Q: What does r²SCAN give for LiRuS3 [R-3]?
A: The calculated density is 3.923 g/cm³, the mean distance to the closest neighbouring atom is 2.365 Å, the a is 6.260 Å, the cell length c is 15.28 Å and the mean bond length between the S site and its 5 nearest neighbours is 2.555 Å.